Calculated properties

## bare W(110), bis(cyclopentadienyl)dimethylhafnium adsorbed on a full inhibitor layer of butylphosphonic acid (bound by BuPO3H2 → PC4H10O3* + ½ H2; 5.4 per nm²), 1.48 nm² cell
r²SCAN+rVV10 results
remark: not checked against measurements
molecular adsorption energy (negative if bound): -0.61 eV

## methylated a-SiO2 slab modeling SiOCH, bearing 2.8 Si-CH3 groups and 1.4 OH groups per nm², RuO4 adsorbed on a full inhibitor layer of (dimethylamino)dimethyl(octyl)silane (bound by SiMe2(nOct)(NMe2) + H* → SiC10H23* + C2H7N; 0.7 per nm²), A = 1.45 nm² per cell
rev-vdW-DF2//r²SCAN+rVV10 results
remark: not checked against measurements; one patch of a glass that a learned potential made; the slab may have a lower form
molecular adsorption energy (negative if bound): -0.34 eV

## amorphous HfO2 with 6.7 OH/nm², PCl3 adsorbed, A = 1.19 nm² per cell
r²SCAN+rVV10 results
remark: not checked against measurements; one patch of a glass that a learned potential made
molecular adsorption energy (negative if bound): -0.79 eV

## a-Si3N4 with 4.3 NH2/nm² and 4.3 NH/nm², bis(2,4-dimethylpentadienyl)ruthenium adsorbed, A = 1.16 nm² per cell
rev-vdW-DF2//r²SCAN+rVV10 results
remark: not checked against measurements; one patch of a glass that a learned potential made; the slab has a lower form
molecular adsorption energy (negative if bound): -0.74 eV